DFT results

Task: estimate the r2SCAN+rVV10 result for the band of the Si-O stretch of OH bonded to Hf and Si (one mode per cell) at the reacting site after the step O-HfI3* + NH3 → O-HfI2(NH2)* + HI (earlier: HfI4 binds at O-H and loses I as HI) on α-cristobalite SiO2(101) with 4.9 single silanols per nm² (1.6 nm² cell) (remark: such values missed their lab check in r2SCAN+rVV10; the product may have lower forms).
Answer: ω_harm 826 cm-1 and harmonic frequency ω of the deuterated analog (D for H) 842 cm-1